Simulation summary

Formula	Space group	Functional	CBM effective mass [m_0]
NaGaGeSe<sub>2</sub>S<sub>2</sub>	C2, no. 5	SCAN	0.42